Formula, Case, Method, Remark, Result
"As transport along the coincidence interface of Rh(111) with α-Al2O3(0001), Al-terminated", "3:1 surface unit cells, twist angle 30°, in-plane strain in Al2O3 of -2.2% and -2.2%", DFT (r2SCAN), this method missed its lab check; an idealized interface; the cell's two interfaces act on each other across the thin layer, "ΔE_sub of As relative to the most stable As state there 0.00 eV; relative energy of the substitutional As–vacancy pair on Rh sites, referenced to the most stable As state there 0.11 eV"
As diffusion along the Σ11 (113)[1-10] symmetric tilt grain boundary in fcc Rh, -, DFT (PBEsol), the same calculation in r2SCAN missed its lab check, "ΔE_sub of As relative to the most stable As state there 0.00 eV; relative energy of the substitutional As–vacancy pair on Rh sites, referenced to the most stable As state there 1.39 eV; E(As interstitial or interstitialcy) − E(most stable As state there) 1.93 eV"